formula & symmetry & case & theory & remark & result \\
\hline
AuCu3Al2 & C2/c & - & HSE & - & electronic density of states near the Fermi level (within about 0.4 eV) 0.177 states/eV per atom \\
Ni6PtGe4 & P3m1 & - & rMS-RPBEl & - & electronic density of states near the Fermi level (within about 0.4 eV) 0.579 states/eV per atom \\
Mn3Fe3Co2Ni4 & P4mm & platinum replacing nickel (site 1 of 4), 25% Pt & AM05 & - & electronic density of states near the Fermi level (within about 0.4 eV) 1.255 states/eV per atom; near-EF spin polarization 8.88 %; maximum atom-resolved spin moment 2.569 Bohr magnetons \\
CaAu & Cmcm & - & r²SCAN & - & electronic density of states near the Fermi level (within about 0.4 eV) 0.496 states/eV per atom \\
NiSi2 & Fm-3m & Mg substituting for Si, 1 in 32 & optB88-vdW & doubtful & electronic density of states near the Fermi level (within about 0.4 eV) 0.305 states/eV per atom \\
Mo2C (dimolybdenum carbide) & P-31m & silicon replacing carbon (site 1 of 2), 1 in 9 & BEEF-vdW & - & electronic density of states near the Fermi level (within about 0.4 eV) 0.614 states/eV per atom \\
rock-salt tantalum carbide & Fm-3m & bismuth replacing tantalum, 1 in 27 & TM & - & electronic density of states near the Fermi level (within about 0.4 eV) 0.276 states/eV per atom \\
NbAu2 & P6/mmm & zinc replacing gold, 1 in 18 & GGA-PBEsol & - & electronic density of states near the Fermi level (within about 0.4 eV) 0.440 states/eV per atom \\
AlPtPd2 & C2/m & - & r²SCAN & - & electronic density of states near the Fermi level (within about 0.4 eV) 0.695 states/eV per atom; G_Hill 66.62 GPa; Young's modulus (Voigt–Reuss–Hill average) 180.2 GPa; VRH Poisson's ratio 0.352; polycrystalline longitudinal elastic wave velocity vl 4.855 km/s; transverse wave speed cT in a polycrystalline solid 2.318 km/s \\
WSi7C8 & Pm & N substituting for C (site 2 of 8), 1 in 16 & r2SCAN+SOC & - & electronic density of states near the Fermi level (within about 0.4 eV) 0.150 states/eV per atom \\
Pd2In3 & P-3m1 & - & LDA & - & electronic density of states near the Fermi level (within about 0.4 eV) 0.285 states/eV per atom \\
Ba6GaSb2 & P31m & neutral H interstitial, 27-atom cell & HSE03 & - & electronic density of states near the Fermi level (within about 0.4 eV) 0.697 states/eV per atom \\
Pt6PdAl & P4/mmm & neutral Al vacancy, 32-atom cell & HSE & - & electronic density of states near the Fermi level (within about 0.4 eV) 0.746 states/eV per atom \\
Mg3Ru2Ga3 & P-62m & nickel replacing ruthenium, 1 in 6 & r²SCAN & - & electronic density of states near the Fermi level (within about 0.4 eV) 0.456 states/eV per atom \\
Ti2In & I4/mmm & - & HSE & - & electronic density of states near the Fermi level (within about 0.4 eV) 0.585 states/eV per atom \\
Ba5NbN4F2 & Amm2 & - & HSE & - & electronic density of states near the Fermi level (within about 0.4 eV) 0.160 states/eV per atom \\
gamma-molybdenum monocarbide & - & lithium replacing molybdenum, 1 in 18 & HISS & - & electronic density of states near the Fermi level (within about 0.4 eV) 0.175 states/eV per atom \\
AuAg4Sn & Pm & - & MS-PBEl & - & electronic density of states near the Fermi level (within about 0.4 eV) 0.255 states/eV per atom \\
Mg2WPd9 & P4/mmm & tin replacing magnesium, 1 in 8 & r2SCAN+SOC & - & electronic density of states near the Fermi level (within about 0.4 eV) 0.556 states/eV per atom \\
Ta5WAl2C4 & P-3m1 & - & HSE & - & electronic density of states near the Fermi level (within about 0.4 eV) 0.249 states/eV per atom \\
Mg4BC & P3m1 & - & GGA-PBEsol & - & electronic density of states near the Fermi level (within about 0.4 eV) 0.285 states/eV per atom; G_Hill 43.82 GPa; Young's modulus (Voigt–Reuss–Hill average) 109.8 GPa; highest Γ-point phonon frequency of the simulation cell 907.6 cm^-1; VRH Poisson's ratio 0.253; polycrystalline longitudinal elastic wave velocity vl 7.671 km/s \\
NbRu3Ni2Al4 & Amm2 & neutral vacancy on the aluminum sublattice (next to 6 Al, 2 Ni and 6 Ru), 40-atom cell & GGA-PBEsol & - & electronic density of states near the Fermi level (within about 0.4 eV) 0.454 states/eV per atom \\
La2AgAl7 & P4mm & - & r2SCAN+SOC & - & electronic density of states near the Fermi level (within about 0.4 eV) 0.345 states/eV per atom \\
Ir2ZnGa & Fm-3m & tin replacing gallium, 1 in 8 & GGA-PBEsol & doubtful & electronic density of states near the Fermi level (within about 0.4 eV) 0.274 states/eV per atom \\